We ran DFT (r2SCAN) on Ag replacing Ru (13-fold site) in Ti2Ta2NbRu5 (P4/mmm) (1 in 20) (remark: doubtful: the result may have an error that comes from the set-up or the analysis) and found that its average bond length at the dopant site (13 nearest neighbors) is 2.963 Å.